First-principles data

Within r2SCAN meta-GGA, a Ga atom (neighbours O at 1.90, 1.92, 1.95 and 2.07 Å; H at 1.60 Å; nearest metal Ga at 2.95 Å; 1.6 Å from the defect) at interstitial H (charge -1; as H on metal; nearest metals Ga at 1.6 Å, Ga at 2.3 Å, Ga at 3.0 Å, Ga at 3.1 Å and Ga at 3.2 Å) in Ga2O3 in the amorphous phase (remark: such values missed their lab check; a learned potential made the glass; usually not the lowest form at this charge) is found to have a ⁷¹Ga NMR quadrupolar coupling parameter C_Q of -19.5 MHz and an asymmetry parameter of the nuclear quadrupole interaction of 0.64.
A Ga atom (bonded to 4 O; 2.58 Å from the defect) at an O vacancy (charge +2; the missing O was bonded to 3 Ga; nearest metals Ga at 2.1 Å, Ga at 2.6 Å, Ga at 2.7 Å, Ga at 2.9 Å and Ga at 3.8 Å) in amorphous Ga-Zn oxide (Ga:Zn = 5:1) was studied in HSE06 on r2SCAN geometries (remark: such values missed their lab check; a learned potential made the glass; includes a lasting rearrangement of the glass), where its ⁷¹Ga NMR quadrupolar coupling parameter C_Q equals -36.1 MHz.
Within HSE06 on r2SCAN geometries, a Ga atom (bonded to 4 O; 3.31 Å from the defect) at an O vacancy (charge +2; the missing O was bonded to 2 In, 1 Ga and 1 Zn; nearest metals In at 2.1 Å, Ga at 2.2 Å, In at 2.3 Å, Zn at 2.6 Å and In at 3.2 Å) in amorphous In-Ga-Zn-O (In:Ga:Zn = 2:3:1) (remark: such values missed their lab check; a learned potential made the glass) is found to have a ⁷¹Ga NMR quadrupolar coupling parameter C_Q of -13.1 MHz.
Within LAK on r2SCAN geometries, a Ga atom (bonded to 5 O at 1.91 to 1.98 Å) in amorphous In-Ga mixed oxide with a molar In-to-Ga ratio of 1:5 (defect-free, melt-quenched sample 5) (remark: such values missed their lab check; a learned potential made the glass) is found to have a ⁷¹Ga NMR quadrupolar coupling parameter C_Q of 16.7 MHz.
A Ga atom (bonded to 4 O; 3.15 Å from the defect) at an O vacancy holding one H (charge +1; as H on metal; the missing O was bonded to 2 Ga and 1 Zn; nearest metals Ga at 1.8 Å, Zn at 2.0 Å, Ga at 2.8 Å, Zn at 3.3 Å and Ga at 3.5 Å) in amorphous In-Ga-Zn oxide (In:Ga:Zn = 1:3:2) was studied in LAK on r2SCAN geometries (remark: such values missed their lab check; a learned potential made the glass; includes a lasting rearrangement of the glass), where its ⁷¹Ga NMR quadrupolar coupling parameter C_Q equals 13.6 MHz.
A Ga atom (bonded to 4 O at 1.80 to 1.94 Å) in amorphous In-Ga-Zn-O (In:Ga:Zn = 1:2:1) (defect-free, melt-quenched sample 8) was studied in r2SCAN with semicore states (remark: such values missed their lab check; a learned potential made the glass), where its ⁷¹Ga NMR quadrupolar coupling parameter C_Q equals 18.5 MHz.
A Ga atom (bonded to 5 O; 2.99 Å from the defect) at an O vacancy holding one H (charge -1; as H on metal; the missing O was bonded to 3 Ga and 1 Zn; nearest metals Ga at 1.5 Å, Ga at 1.8 Å, Zn at 2.2 Å, Ga at 2.4 Å and Zn at 3.4 Å) in amorphous In-Ga-Zn oxide (In:Ga:Zn = 1:4:1) was studied in HSE06 on r2SCAN geometries (remark: such values missed their lab check; a learned potential made the glass; it may ionize in a larger cell; metals trap two of the electrons, and in HSE06 such forms are almost never as stable as charge +1), where its ⁷¹Ga NMR quadrupolar coupling parameter C_Q equals 14.3 MHz.
Within r2SCAN with semicore states, a Ga atom (bonded to 5 O at 1.84 to 2.11 Å) in amorphous In-Ga mixed oxide with a molar In-to-Ga ratio of 2:1 (defect-free, melt-quenched sample 5) (remark: such values missed their lab check; a learned potential made the glass) is found to have a ⁷¹Ga NMR quadrupolar coupling parameter C_Q of 19.2 MHz.
Within r2SCAN meta-GGA, a Ga atom (bonded to 4 O; 2.90 Å from the defect) at interstitial H (charge +1; as a hydroxyl; nearest metals Ga at 2.4 Å, Ga at 2.4 Å, Ga at 2.6 Å, Ga at 2.9 Å and Ga at 2.9 Å) in amorphous Ga-Zn mixed oxide with a molar Ga-to-Zn ratio of 2:1 (remark: such values missed their lab check; a learned potential made the glass; includes a lasting rearrangement of the glass) is found to have a ⁷¹Ga NMR quadrupolar coupling parameter C_Q of 20.0 MHz and an asymmetry parameter of the nuclear quadrupole interaction of 0.83.
Within LAK on r2SCAN geometries, a Ga atom (bonded to 4 O; 3.10 Å from the defect) at interstitial H (charge +1; as a hydroxyl; nearest metals Zn at 2.4 Å, Zn at 2.5 Å, Zn at 2.5 Å, Ga at 3.0 Å and Zn at 3.0 Å) in amorphous Ga-Zn mixed oxide with a molar Ga-to-Zn ratio of 1:1 (remark: such values missed their lab check; a learned potential made the glass) is found to have a ⁷¹Ga NMR quadrupolar coupling parameter C_Q of 12.9 MHz.
A Ga atom (bonded to 4 O; to 5 O without the defect; 3.29 Å from the defect) at interstitial H (charge -1; as a hydroxyl; nearest metals Zn at 2.3 Å, Zn at 2.4 Å, In at 2.4 Å, Zn at 2.5 Å and Ga at 3.3 Å) in amorphous In-Ga-Zn-O (In:Ga:Zn = 2:1:2) was studied in LAK on r2SCAN geometries (remark: such values missed their lab check; a learned potential made the glass; it may ionize in a larger cell; metals trap two of the electrons, and in HSE06 such forms are almost never as stable as charge +1), where its ⁷¹Ga NMR quadrupolar coupling parameter C_Q equals 12.1 MHz.
A Ga atom (bonded to 4 O; 3.10 Å from the defect) at an O vacancy (charge +2; the missing O was bonded to 3 Ga; nearest metals Ga at 2.2 Å, Ga at 2.6 Å, Ga at 2.6 Å, Ga at 3.1 Å and Ga at 3.2 Å) in amorphous In-Ga mixed oxide with a molar In-to-Ga ratio of 1:2 was studied in r2SCAN meta-GGA (remark: such values missed their lab check; a learned potential made the glass; includes a lasting rearrangement of the glass), where its ⁷¹Ga NMR quadrupolar coupling parameter C_Q equals 27.1 MHz and its asymmetry parameter of the nuclear quadrupole interaction equals 0.46.
A Ga atom (with a share of the trapped electrons; neighbours O at 1.86, 1.90 and 1.92 Å; nearest metal In at 2.66 Å; 1.82 Å from the defect) at an O vacancy (charge 0; the missing O was bonded to 2 In and 1 Ga; nearest metals In at 1.4 Å, Ga at 1.8 Å, In at 2.9 Å, In at 3.3 Å and Zn at 3.5 Å) in amorphous In-Ga-Zn oxide (In:Ga:Zn = 3:1:1) was studied in HSE06 on r2SCAN geometries (remark: such values missed their lab check; a learned potential made the glass; includes a lasting rearrangement of the glass; the sign means little, as η is near 1), where its ⁷¹Ga NMR quadrupolar coupling parameter C_Q equals 9.8 MHz and its asymmetry parameter of the nuclear quadrupole interaction equals 0.93.
A Ga atom (bonded to 4 O; to 5 O without the defect; 3.00 Å from the defect) at interstitial H (charge -1; as a hydroxyl; nearest metals Ga at 2.4 Å, In at 2.7 Å, Ga at 2.8 Å, Ga at 3.0 Å and Ga at 3.0 Å) in amorphous In-Ga-Zn oxide (In:Ga:Zn = 3:2:1) was studied in LAK on r2SCAN geometries (remark: such values missed their lab check; a learned potential made the glass; metals trap two of the electrons, and in HSE06 such forms are almost never as stable as charge +1), where its ⁷¹Ga NMR quadrupolar coupling parameter C_Q equals 23.5 MHz.
A Ga atom (bonded to 4 O; 3.87 Å from the defect) at interstitial H (charge -1; as a hydroxyl; nearest metals Ga at 2.3 Å, Zn at 2.4 Å, In at 3.0 Å, Ga at 3.1 Å and In at 3.1 Å) in amorphous In-Ga-Zn-O (In:Ga:Zn = 1:1:2) was studied in HSE06 on r2SCAN geometries (remark: such values missed their lab check; a learned potential made the glass; it may ionize in a larger cell; metals trap two of the electrons, and in HSE06 such forms are almost never as stable as charge +1), where its ⁷¹Ga NMR quadrupolar coupling parameter C_Q equals 9.3 MHz.
A Ga atom (bonded to 5 O; 3.25 Å from the defect) at an O vacancy holding one H (charge +1; as H on metal; the missing O was bonded to 1 Ga and 2 Zn; nearest metals Ga at 1.7 Å, Zn at 1.9 Å, Zn at 3.3 Å, Zn at 3.3 Å and Ga at 3.3 Å) in amorphous Ga-Zn mixed oxide with a molar Ga-to-Zn ratio of 1:2 was studied in HSE06 on r2SCAN geometries (remark: such values missed their lab check; a learned potential made the glass; the sign means little, as η is near 1), where its ⁷¹Ga NMR quadrupolar coupling parameter C_Q equals -27.7 MHz.